Ge4SSeTe2 (Pm, #6), ultrathin sheet, thickness 1 layer by rev-vdW-DF2 -> nearest-neighbor distance averaged over all atoms 2.579 Å, separation of the outermost nuclei along the surface normal 8.406 Å, lattice parameter along the a axis 4.030 Å, lattice parameter b 4.420 Å
L10 FePt (P4/mmm, #123), (110) slab, 5.7 Å thin film by DFT (PBEsol) -> nearest-neighbor distance averaged over all atoms 2.629 Å, extent of the slab's atomic coordinates along the surface normal 3.753 Å, minimum atomic pair distance r_min 2.617 Å
Ca2SnGe, film with its surfaces parallel to the (010) planes, thickness: approx. 9 Å, indexing: ordered cell, substitution: Li for outermost Ca by DFT (PBEsol) -> nearest-neighbor distance averaged over all atoms 2.801 Å, separation of the outermost nuclei along the surface normal 6.821 Å, nearest-neighbour distance from a substitution site to the rest of the slab 2.743 Å
TaVRu2 (P4/mmm, #123), (110) slab, 10.3 Å thin film by r2SCAN meta-GGA -> nearest-neighbor distance averaged over all atoms 2.569 Å, extent of the slab's atomic coordinates along the surface normal 8.493 Å, minimum atomic pair distance r_min 2.452 Å